Calculated properties

When PtBr2 (#205) is calculated with BEEF-vdW, the DOS within ~0.4 eV of EF is 0.568 states/eV per atom.
We ran DFT-HSE06 on Cu2CdSiS3Te (#8) and found that its effective mass of electrons is 0.21 mₑ.
We ran PET-OMat-S (machine-learned potential) on ScRhH6 (#166) and found that its enthalpy of formation is -0.25 eV atom⁻¹.
We ran HSE06+D3(BJ) on C26H12F6N2S4 (#2) and found that its calculated Eg^dir is 2.094 eV and its harmonic average of the effective mass of holes over crystal directions is 5.547 mₑ.
When Ti3Nb3Pb2 (#155) (in the Ti3Nb3Pt2 lattice) is calculated with MS0, the DOS within ~0.2 eV of EF is 1.262 states/eV per atom.
We ran HSE06+D3(BJ) on C4Cl3CoO4Pb (#146) and found that its elastic tensor component C33 is 20.00 GPa, its elastic tensor component C44 is 3.92 GPa and its VRH Poisson's ratio is 0.300.
When AgSi2AsP2 (#9) is calculated with DFT-PBEsol, the harmonic average of the effective mass of holes over crystal directions is 0.216 mₑ.
We ran vdW-DF2 on TaMoCN (#156) (P3m1 atomic arrangement with 19% mixed pairs) (remark: doubtful: it includes the strain energy of another functional's geometry) and found that its enthalpy of formation is -0.50 eV atom⁻¹.
We ran PBEsol+DMFT on Hf3Zr3CoBi2 (#189) and found that its largest screened d-shell local moment in the paramagnetic phase is 0.122 Bohr magnetons, its largest instantaneous d-shell magnetic moment is 1.450 Bohr magnetons and its effective mass enhancement is 1.054.
When Ca2CoO3Br (#129) is calculated with rVV10, the volume is 15.0 Å^3/atom.
We ran DFT-HSE06 on CaPbMo2O8 (I-4) and found that its calculated Eg^dir is 4.108 eV, its harmonic average of the effective mass of holes over crystal directions is 1.766 mₑ and its 50th-percentile optical transition energy is 8.332 eV.
We ran AK13 on Li2GeTe3 (P1) and found that its effective mass of electrons is 0.94 mₑ.